Calculated properties

## V2FePd5 in I4/mmm
SevenNet-0 (machine-learned potential) results
formation energy per atom: -0.18 eV/atom

## trigonal MoZrHfTe6 in No. 156
hybrid DFT (HSE06) results
remark: doubtful: it includes the strain energy of another functional's geometry
formation energy per atom: -0.65 eV/atom

## monoclinic SrGe2BrCl5 in No. 8
rVV10 results
mean atomic volume: 27.8 Å^3/atom

## Ra2ZrSnO6 in Fm-3m, +1% biaxial strain in the (001) plane
optB88-vdW results
calculated smallest direct gap: 3.660 eV

## cubic Ba4K4As3P in No. 215
DFT (PBEsol) results
remark: doubtful
one-third of the trace of the high-frequency dielectric tensor: 6.291
n∞ (orientational average): 2.508

## tetragonal PbBa4O5 in No. 79, (001) in-plane biaxial strain of +2%
optB88-vdW results
calculated VBM–CBM gap: 2.44 eV

## tetragonal AuRb5O2Te in No. 123, same cell size and shape as Rb5AgO2Te
HISS results
lowest optical phonon frequency at Γ (imaginary shown as negative): 45.00 cm^-1

## hexagonal ZnO in No. 186
DD-r2SCANH results
calculated VBM–CBM gap: 3.19 eV
measured: ZnO (phase not stated): band gap 3.2 eV (near room temperature)

## zeta′-SnAu5
vdW-DF-cx results
lowest optical phonon frequency at Γ (imaginary shown as negative): 53.66 cm^-1

## K2TaBiO6 in Fm-3m
hybrid DFT (HSE06) results
formation energy per atom: -1.88 eV/atom

## rhombohedral SnCd4Te5 in No. 160
hybrid DFT (HSE06) results
calculated smallest direct gap: 1.516 eV

## GaAl5SbAs5 in P3m1
SevenNet-l3i5 (machine-learned potential) results
formation energy per atom: -0.40 eV/atom

## BaPtAl2 in R-3m
DFT (PBEsol) results
DOS near EF (about ±0.2 eV): 0.750 states/eV per atom
mean Fermi speed: 4.424 10⁵ m/s
shear modulus (VRH average): 34.28 GPa
Young's modulus (Voigt–Reuss–Hill average): 86.95 GPa
elastic stiffness coefficient c11: 158.7 GPa
elastic stiffness coefficient c12: 47.56 GPa

## rhombohedral CrV4 in No. 166, +0.75% [11-20]/[0001] shear strain
DFT (r2SCAN) results
lowest optical phonon frequency at Γ (imaginary shown as negative): 216.6 cm^-1

## Mg4ZnS5 in R3m
PET-MAD-S 1.6 (machine-learned potential) results
shear modulus (VRH average): 22.77 GPa
Young's modulus (Voigt–Reuss–Hill average): 60.74 GPa
elastic stiffness coefficient c11: 98.97 GPa
elastic stiffness coefficient c12: 44.85 GPa
elastic stiffness coefficient c13: 38.14 GPa
elastic stiffness coefficient c33: 108.1 GPa

## rhombohedral Ga8PAs5Sb2 in No. 160
DFT (r2SCAN) results
mean atomic volume: 23.9 Å^3/atom